{"formula": "PdSnF6", "sg": "P-31c", "case": "substitutional Bi impurity at the Pd site (BiPd), 1 of 6 replaced", "xc": "r²SCAN", "remark": "doubtful", "substitution energy E_sub [eV]": -4.9}